First-principles data

When a V_In center in InGaZnO4 (IGZO) (space group P2/m) (Ga and Zn ordered in rows, charge -2, spin 1/2, on the In site with 6 O at a mean 2.19 Å, about Cs symmetry, nucleus: Ga with 5 O at 1.86 to 2.21 Å, 4.62 Å from the atom with the most spin, mean of 2 alike) is calculated with PBEsol on HSE06 geometries, the ⁶⁹Ga quadrupole coupling constant is -11.3 MHz and the Voronoi spin population of the atom is 0.000 electrons.
When the reaction O-MoCl4* + iPrOH → O-MoCl3(OiPr)* + HCl (co-reactant's ligand exchange; following O-H* + MoCl5 → O-MoCl4* + HCl; the grafted Mo is bonded to one O of the surface) on α-cristobalite SiO2(101) with 4.9 Q3 silanols (single Si-OH) per nm² (lateral cell area of 1.63 nm²) is calculated with RPBE//r2SCAN+rVV10 (remark: r2SCAN+rVV10 missed its lab check on barriers), the energy barrier measured from the adsorbed state is 0.85 eV, the TS energy vs. separated reactants is 0.83 eV, the reverse activation barrier measured from the adsorbed final state is 0.07 eV and the E_a,overall incl. desorption (largest energy increase from any state to a later one) is 0.85 eV.